According to RPBE, the (120) surface of Pd2B in Pnnm has a surface energy of 1.22 J/m2.
According to DFT (r2SCAN), the (110) face of CaMg2Cu2 in Cmmm, orthorhombic has a surface energy of 0.85 J/m2.
According to DFT-PBEsol, the (107) face of α-thorium disilicide has a surface energy of 1.15 J/m2.
At the r²SCAN+rVV10 level, the (31-1) face of La4YTe7 in C2/m, monoclinic (remark: perhaps lowered by a distortion) shows a surface energy of 0.54 J/m2.